crystal & case & functional & remark & direct multiphonon electron capture cross-section at 300 K, charge state 0 [cm²] \\
\hline
low quartz (O2Si) & C–Cu complex (C(O)–Cu(i)), net spin 1 μB at charge 0 and 0 μB at charge -1, in a metastable form at charge -1 & r²SCAN + one-dimensional multiphonon theory with HSE06 coupling & depends on where the coupling is taken; such values missed their lab check badly, and real capture can be far faster & 7.1e-17 \\